Computed values

According to PBEsol, Pt6PdRuGe4 [Pm, #6] has an average Ru-site bond length (11 nearest neighbors) of 2.806 Å.